{"compound": "TaNbSn3S7Se3", "space_group": "Cm, #8", "method": "MACE-MPA-0 (machine-learned potential)", "remark": "doubtful: it includes the strain energy of another functional's geometry", "excess enthalpy over a mechanical mixture of Cm Nb2Sn3S7Se3 and Cm Ta2Sn3S7Se3 [meV per atom]": -1.777}